DFT results

formula; system; functional; remark; energy barrier of the proposed pathway from the adsorbed reactant [eV]
splitting of surface-bound SiH₂Cl₂ into adsorbed SiHCl₂ and one hydrogen adatom on the silicon-terminated (101̄2) face of NbSi₂ precovered with 16.3 fluorine atoms per square nanometer; 1.53 nm² cell; RPBE//rev-vdW-DF2; "the surface itself rearranges; the layer rearranges into a lower form than its reference; it may split as it lands; the layer has a lower arrangement that the search missed; counts from the reactant's rearranged layer; may include a further rebuilding of the surface; no saddle, and the path may rise further; the reactant is unbound in this method, so this means little; the top lies below the separated reactants or products"; 1.22
Ni(PF₃)₂* → Ni(PF₃)* + PF₃* step on the Ni-terminated (100) facet of δ-Ni₂Si, indexed with b < a < c; -; RPBE//rev-vdW-DF2; no saddle, as the path falls straight to the products; 0.07